{"compound": "outward diffusion of O at the Cu(110) surface", "system": "1.8 O atoms/nm², from its most stable site 2.15 to 4.3 Å deep to that up to 2.15 Å deep", "method": "BEEF-vdW on rescaled rev-vdW-DF2 geometries", "ZPE-uncorrected overall barrier [eV]": 0.35}
{"compound": "substrate-free 1L h-BN with one adsorbed Al atom", "method": "r2SCAN+rVV10 + spin-orbit coupling", "remark": "such values missed their lab check", "ε(+/0) − Ev [eV]": 1.93, "CTL (+1/0) w.r.t. vacuum [eV]": -4.11, "ε(0/−) − Ev [eV]": 4.85, "CTL (0/-1) w.r.t. vacuum [eV]": -1.19}
{"compound": "Si₀.₅Ge₀.₅(100)-(2×1):H with one H per dimer atom", "system": "reacted GaMe3 (split into C2H6Ga (on Ge) and CH3 (on Si)), surface concentration Γ = 0.82 nm⁻²", "method": "r2SCAN on r2SCAN+rVV10 geometries", "remark": "one random arrangement of the alloy; other products may be lower", "vacuum-level shift upon adsorption (vs. the adsorbate-free surface) [eV]": -0.43}
{"compound": "an isolated pair of neutral S and Au atoms", "system": "lowest electronic state found, relative to the separate atoms", "method": "scalar-relativistic ωB97M-V", "remark": "not checked against measurements", "interaction energy ΔE_int at 0.7 Å [eV]": 590.6, "interaction energy ΔE_int at 0.8 Å [eV]": 357.6, "interaction energy ΔE_int at 0.9 Å [eV]": 217.5, "interaction energy ΔE_int at 1 Å [eV]": 133.6, "interaction energy ΔE_int at 1.1 Å [eV]": 82.79, "interaction energy ΔE_int at 1.2 Å [eV]": 51.51}
{"compound": "free pair of neutral potassium atoms", "system": "lowest-energy spin-unrestricted solution found", "method": "scalar-relativistic Hartree-Fock", "remark": "unlike r2SCAN's", "net number of unpaired spins at a separation of 0.2 Å": 4, "net number of unpaired spins at a separation of 0.35 Å": 2, "net number of unpaired spins at a separation of 0.7 Å": 4, "net number of unpaired spins at a separation of 1 Å": 4, "net number of unpaired spins at a separation of 1.1 Å": 0.00}
{"compound": "a-In–Ga–Zn–O with cation ratio In:Ga:Zn = 2:3:1", "system": "Ga atom (neighbours O at 1.85, 1.86, 1.86 and 1.86 Å; nearest metal Zn at 2.99 Å; 2.24 Å from the defect) at an O vacancy (charge +2; the missing O was bonded to 1 In, 2 Ga and 1 Zn; nearest metals Ga at 1.9 Å, Ga at 2.2 Å, Zn at 2.3 Å, In at 2.7 Å and Ga at 3.0 Å)", "method": "LAK ΔSCF on r2SCAN geometries", "remark": "not checked against measurements; a learned potential made the glass; without the cell's charged background, about 0.2 eV higher per unit of positive charge", "core-electron binding energy shift ΔCEBE of Ga 2p from the Ga mean in the defect-free film [eV]": 0.67}
{"compound": "gas-phase dissociative electron attachment e⁻ + InMe2Et → InMeEt⁻ + CH3", "method": "PBE0-D3(BJ)//ωB97X-D3(BJ)", "remark": "not checked against measurements", "minimum energy thermochemically required for the reaction at 0 K [eV]": 1.41}
{"compound": "loss of one I atom from adsorbed MoI₃ to the surface, forming MoI₂* and I*, on Si-terminated MoSi₂(112) in the tetragonal phase", "method": "RPBE//rev-vdW-DF2", "remark": "the top lies below the separated reactants or products", "forward barrier Ea,fwd, referenced to the adsorbed reactant [eV]": -0.03}
{"compound": "methylated amorphous SiO₂ with 2.8 × 10¹⁴ Si-CH₃/cm² and 1.4 × 10¹⁴ OH/cm² (SiOCH model)", "system": "reaction Ru(dmbd)(CO)3 → Ru(dmbd)(CO)2* + CO (Ru(dmbd)(CO)3 = tricarbonyl(2,3-dimethylbutadiene)ruthenium) at a full inhibitor layer of acetic acid (bound by AcOH + OH* → C2H3O2* + H2O; 0.7 per nm²), 10 Pa gas pressure, 1.45 nm² cell", "method": "transition-state theory on HSE06-D3(BJ)//r2SCAN+rVV10", "remark": "not checked against measurements; an unconfirmed saddle; one patch of a glass that a learned potential made; the slab may have a lower form; with estimated vibrations", "Arrhenius activation energy of the reaction from the adsorbed state at 250 °C [eV]": 1.69, "base-10 logarithm of the unimolecular rate constant from the adsorbed state in s⁻¹ at 250 °C": -3.3, "log10 of the backward rate constant (s⁻¹) at 250 °C": 10.5, "log10 of the reactive sticking probability at 250 °C": -16.3}
{"compound": "gas-phase ion-pair formation e⁻ + IrCp(C2H4)(CO) → IrCp(CO)⁻ + C2H4⁺ + e⁻", "method": "r2SCAN-D4//ωB97X-D3(BJ)", "remark": "not checked against measurements", "minimum energy thermochemically required for the reaction at 0 K [eV]": 11.18}
{"compound": "purple gold (AuAl₂)", "space_group": "#225", "system": "jump of one matrix gold atom into an adjacent vacant gold site, jump vector (0, 0.5, 0.5) in fractional coordinates, jump length 4.25 Å", "method": "r2SCAN + a wind-force scattering model", "remark": "this method missed its lab check", "wind effective valence times resistivity, K, with the current parallel to the atomic jump (negative sign for a wind force along the electron flow) [μΩ cm]": -259}
{"compound": "asymmetric coincidence boundary in fcc Rh (Σ27, 35.4°, (1 4̄ 1)∥(1̄1 4̄ 5)) with an C interstitial", "system": "ML-potential energy ranking 3 of 129 (1 = lowest energy), solute loading 1.09 atoms per nm²", "method": "r2SCAN + Landauer transport", "remark": "this method missed its lab check on pure metals' clean boundaries", "change in specific resistance relative to the clean grain boundary [fΩ m²]": 0.022, "area-specific resistance [fΩ m²]": 0.467, "average reflection probability R for electrons incident from the (1 4̄ 1) grain [%]": 52.6, "average reflection probability R for electrons incident from the (1̄1 4̄ 5) grain [%]": 52.2, "ballistic Landauer conductance per unit area [×10¹⁵ S/m²]": 1.121}
{"compound": "the reaction MoCp(CO)2(NO)* + O* → MoCp(CO)(NO)* + CO2* on Mo(321)", "method": "harmonic transition-state theory on optB88-vdW//rev-vdW-DF2", "remark": "the same calculation in rev-vdW-DF2 missed its lab check on barriers; only an estimate, as no saddle converged; further bonds break past the saddle", "log10 of the forward rate constant in site⁻¹ s⁻¹ at 200 °C and unit coverages": -11.3, "log10 of the forward rate constant in site⁻¹ s⁻¹ at 300 °C and unit coverages": -6.6, "log10 of the forward rate constant in site⁻¹ s⁻¹ at 400 °C and unit coverages": -3.4, "log10 of the reverse rate constant in s⁻¹ at 300 °C, per site at unit coverages": 2.2}
{"compound": "aluminium nitride (AlN)", "system": "Al-on-N antisite defect, charge 0, spin 1, about C3v symmetry, nucleus: N with 4 Al at 1.87 to 1.92 Å, 3.17 Å from the atom with the most spin, mean of 6 alike", "method": "r2SCAN on HSE06 geometries", "remark": "in a test radical the isotropic part was over 25% off the all-electron value", "¹⁴N Fermi contact hyperfine constant [MHz]": 9.79, "¹⁴N dipolar HFCC A_dip (A∥ = A_iso + 2A_dip) [MHz]": 1.63}
{"compound": "rock-salt MgO with 4 Be for Mg in 16 formula units", "system": "one quasi-random cell, (111) film at -2% biaxial strain, space group P1, pseudocubic axes a ≤ b ≤ c, single domain at 0 K and fixed strain", "method": "DFT (PBEsol)", "remark": "not checked against measurements; for one orientation of the dopants; r2SCAN+rVV10 misses the rise in permittivity seen in real (Be,Mg)O films", "through-thickness large-signal dielectric constant κ for a ±1 MV/cm field swing": 10.7, "out-of-plane ΔP at 1 MV/cm (stiffer polarity) [μC cm⁻²]": 0.86, "energy-storage density W at 1 MV/cm normal to the film in the stiffer sense [J/cm³]": 0.42}
{"compound": "reaction Ti(N(CH3)2)3(Cp)* → Ti(CH3NCH2)(N(CH3)2)2(Cp)* + H* on Si-terminated C54-TiSi2(111)", "method": "harmonic transition-state theory on rev-vdW-DF2", "remark": "this method missed its lab check on barriers; the barrier may be too low, as DFT didn't follow the whole path", "log10 kf(200 °C) in s⁻¹": 2.3, "log10 kf(300 °C) in s⁻¹": 4.1, "log10 kf(400 °C) in s⁻¹": 5.4, "log10 of the reverse rate constant in s⁻¹ at 300 °C, per site at unit coverages": 5.4, "common logarithm of the reaction probability per molecule striking the surface from the gas at 300 °C": -6.2}
{"compound": "Ru", "space_group": "P63/mmc", "system": "Co on Ru's site at the I1 stacking fault on (0001)", "method": "r2SCAN meta-GGA", "local magnetic moment on Co in the site adjacent to the fault plane [Bohr magnetons]": 1.71, "magnetic moment of Co far from the fault [Bohr magnetons]": 1.57}
{"compound": "bixbyite indium sesquioxide", "system": "Rh-for-In substitution, lowest formation energy configuration for each q", "method": "HSE06 hybrid DFT", "remark": "the supercell may bias an open shell's anisotropy; not checked against measurements", "change in defect formation energy at -1.5% volumetric strain under hydrostatic deformation, charge state +1, Fermi level at the VBM [meV]": -109, "change in defect formation energy at +1.5% volumetric strain under hydrostatic deformation, charge state +1, Fermi level at the VBM [meV]": 104, "formation energy shift for q = +1 at EF = EV under -2% in-plane biaxial strain on (001), energetically preferred orientation [meV]": -140, "formation energy shift for q = +1 at EF = EV under +2% in-plane biaxial strain on (001), energetically preferred orientation [meV]": 157, "formation enthalpy change of the defect in charge state +1 with uniaxial loading along [110] to -1% strain, preferred orientation, Fermi energy at the valence-band edge [meV]": -34, "formation enthalpy change of the defect in charge state +1 with uniaxial loading along [110] to +1% strain, preferred orientation, Fermi energy at the valence-band edge [meV]": 17}
{"compound": "polar tetragonal (P4mm) BaTiO₃(001) slab between the (001) faces of two short-circuited aluminum electrodes", "system": "17 cation planes thick, ending in TiO2, fcc Al strained to fit the film, abrupt single-domain model, at the interface that the polarization points away from", "method": "r2SCAN+rVV10", "remark": "not checked against measurements", "areal density of O(film)–Al(electrode) contacts [per nm²]": 12.7, "shortest O(film)–Al(electrode) distance [Å]": 1.87, "mean contact distance d(O_film–Al_electrode) [Å]": 1.87, "areal density of Ti(film)–Al(electrode) contacts [per nm²]": 25.4, "shortest Ti(film)–Al(electrode) distance [Å]": 2.89, "mean contact distance d(Ti_film–Al_electrode) [Å]": 2.89}
{"compound": "a-In–Ga–Zn–O with cation ratio In:Ga:Zn = 2:1:1", "system": "O atom (bonded to 3 In; 3.12 Å from the defect) at an O vacancy holding two H (charge +2; as one H on metal and a hydroxyl; the missing O was bonded to 4 In; nearest metals In at 2.0 Å, In at 2.3 Å, In at 2.4 Å, In at 2.7 Å and In at 3.6 Å)", "method": "r2SCAN meta-GGA", "remark": "not checked against measurements; a learned potential made the glass; without the cell's charged background, about 0.2 eV higher per unit of positive charge; with the core hole its sign may differ", "initial-state oxygen 1s core-electron binding energy minus its mean value in the film without defects [eV]": -0.23, "change in the atom's initial-state O 1s binding energy on introducing the defect [eV]": 0.13}
{"compound": "cristobalite-like germanium(IV) selenide", "space_group": "#122", "system": "Zn at an interstitial site", "method": "r2SCAN+rVV10", "remark": "this charge state isn't settled", "Zn–Se nearest-neighbour bond length for charge +2 [Å]": 2.49, "Zn–Se nearest-neighbour bond length for charge +1 [Å]": 2.41, "Zn–Se nearest-neighbour bond length for charge 0 [Å]": 2.43}
{"compound": "monoclinic gallia", "system": "C at an interstitial site, net magnetization 1 μB (q = +3), 0 μB (q = +2), metastable geometry for q = +3", "method": "r2SCAN meta-GGA", "remark": "one charge is never the lowest (negative U); the host also self-traps holes; such energies were too low in their lab check", "vertical hole photoionization energy of the defect in charge state +3 [eV]": 2.27}
{"compound": "GeSi₃", "space_group": "#115", "system": "Cr-for-Si substitution, ordered alloy, Wyckoff position 2g with 2 Si and 2 Ge neighbors at an average distance of 2.38 Å", "method": "HSE06 hybrid DFT", "remark": "this method missed its lab check on levels", "ZPL position for hole capture by a center of charge -1 [eV]": 0.74, "E_rel (h⁺ capture at q = -1) [eV]": 0.15, "mean phonon energy of the q → q + 1 hole-capture transition with q = -1 [meV]": 27, "Huang–Rhys factor (lower bound) for hole capture in the -1 charge state": 5.7, "classical activation energy for non-radiative capture of a hole by the defect with charge -1 [eV]": 0.57, "PL band maximum ħω_max for radiative capture of a VBM hole in charge state -1 [eV]": 0.59}
{"compound": "ScAl₇N₈", "space_group": "#8", "system": "Zr-for-Sc substitution, ordered alloy", "method": "DD-RSH-CAM", "remark": "less sure for a partly filled d or f shell; a lower state may be missing; this method missed its lab check", "ε(+/0) − Ev [eV]": 5.36, "Ec − ε(+/0) [eV]": 0.65}
{"compound": "CuAu-I ordered InGaAs₂", "system": "Si-for-Ga substitution, In and Ga in alternate (001) planes (the real alloy is mostly random), charge +1, atom: Ga with 4 As at 2.47 to 2.53 Å, 4.1 Å from the defect", "method": "r2SCAN ΔSCF", "remark": "such values missed their lab check, which had only other elements; one k-point can split like atoms by about 0.3 eV", "EB(Ga 2p) − EB(Ga 2p, perfect crystal) [eV]": 0.26, "initial-state component of the gallium 2p XPS chemical shift, referenced to the defect-free host [eV]": 0.27, "final-state contribution to the Ga 2p core-level shift relative to the perfect crystal [eV]": -0.01}
{"compound": "NiCl₂(101̄4) plus one NiCl₂ unit", "system": "added Ni atom (originally bonded to 4 Cl) carrying 1 TMEDA (TMEDA = tetramethylethylenediamine), A = 1.44 nm² per surface cell", "method": "r2SCAN+rVV10", "atomic charge of Ni from Bader analysis [e]": 1.09, "Q_Bader(ligands, total) [e]": 0.30, "Δz of the Ni atom (positive outward) [Å]": 0.49, "shortest bond distance from the Ni atom to the surface [Å]": 2.29, "number of bonds anchoring the nickel atom to the surface that remain": 2}
{"compound": "beta-trisilicon tetranitride", "system": "Mn-for-Si substitution, charge +1, spin 1, about Cs symmetry, nucleus: N with 1 Mn at 1.77 Å and 2 Si at 1.77 Å, 1.77 Å from the atom with the most spin", "method": "r2SCAN on HSE06 geometries", "remark": "in a test radical the isotropic part was over 25% off the all-electron value", "¹⁴N Fermi contact hyperfine constant [MHz]": -2.28, "¹⁴N dipolar HFCC A_dip (A∥ = A_iso + 2A_dip) [MHz]": -1.32}
{"compound": "zinc-blende carborundum", "system": "Bi-for-Si substitution, q = +1", "method": "DFT (PBEsol)", "remark": "from a small supercell, whose images affect the defect strongly", "direction-independent on-site spring constant k of bismuth [eV/Å²]": 26.1}
{"compound": "a-SiCN:H with 39 at.% H (modeled as Si₃₆N₂₂C₂₈H₅₄)", "system": "reaction Si-C + HF → Si-F + H-C of one molecule with one Si-C bond, lowest value found among bonds of this type", "method": "PBE0-D3(BJ) on r2SCAN+rVV10 geometries", "remark": "the same calculation in r2SCAN+rVV10 missed its lab check on reaction energies; the glass is a bond-switching model", "product-state energy with the free molecule plus empty glass as the zero of energy (negative = more stable) [eV]": -2.48}
{"compound": "single-atom I adsorbate on the mixed Hf+N termination of HfN(100)", "method": "optB88-vdW//rev-vdW-DF2", "remark": "the same calculation in rev-vdW-DF2 missed its lab check; the program warned about an electronic state", "adsorption energy E_ads (negative = bound) [eV]": -3.81, "reaction energy of formation from gaseous HI and gaseous H₂ [eV]": -2.73}
{"compound": "rock salt AlN with Lu on 4.17% of the cation sites", "system": "stress-free, one quasi-random Al46Lu2N48 cell", "method": "r2SCAN+rVV10", "remark": "the same calculation in HSE06 missed its lab check", "calculated band gap (counting any defect levels) [eV]": 4.65}
{"compound": "1,2,4-triazole adsorbed on amorphous HfO2 with 6.7 OH per nm²", "system": "molecular adsorption, coverage 0.84 nm⁻²", "method": "r2SCAN+rVV10", "remark": "not checked against measurements; one small patch, and a learned potential made the glass", "adsorption energy (negative if bound) [eV]": -1.51}